First-principles data

Compound, Space group, System, Method, Remark, Result
W, #229, "chromium atoms randomly occupying tungsten lattice sites, 25.0 per 100 lattice sites", GGA-PBEsol, -, density of states at the Fermi level 0.57 states/(eV atom)
ZnH(C2H5) + H2 → ZnH2 + C2H6 (gas-phase protonolysis), -, -, PBE0-D3(BJ)//ωB97X-D3(BJ), -, heat of reaction ΔH at 298 K -40.2 kJ mol⁻¹
α-cristobalite SiO2(101) surface with 4.9 single silanol groups/nm², -, "reaction La-O-H* + Sn(NMe2)4 → La-O-Sn(NMe2)3* + HNMe2 (next cycle's ligand exchange; following O-H* + LaCp3 → O-La(C5H5)2* + CpH and then O-La(C5H5)2* + H2O → O-La(C5H5)(OH)* + CpH and then O-La(C5H5)(OH)* + H2O → O-La(OH)2* + CpH; the grafted La is bonded to two O and two OH of the surface), 1.63 nm² cell", r²SCAN+rVV10, the reference surface relaxed to a lower form; the starting fragment isn't quite the equation's, TS bond length of the new H-N bond 1.29 Å; TS bond length of the new Sn-O bond 3.40 Å; saddle-point distance R(O···H) of the bond broken in the reaction 1.21 Å; saddle-point distance R(Sn···N) of the bond broken in the reaction 2.12 Å; lower bound on the magnitude of the TS imaginary frequency 355 cm⁻¹
elementary step *(CH3)3CNH2 → *CH3C(CH2)(CH3)NH2 + *H on Rh(111) in the presence of 1.9 adsorbed MeCp per nm², -, 1.57 nm² cell, harmonic transition-state theory on r²SCAN+rVV10//rev-vdW-DF2, "the same calculation in rev-vdW-DF2 missed its lab check on clean surfaces' barriers; the slab's lower magnetic state isn't used; may be too fast, as any rise to the separated fragments isn't counted", log10 k_fwd (s⁻¹) at 200 °C 5.3; log10 k_fwd (s⁻¹) at 300 °C 6.5; log10 k_fwd (s⁻¹) at 400 °C 7.4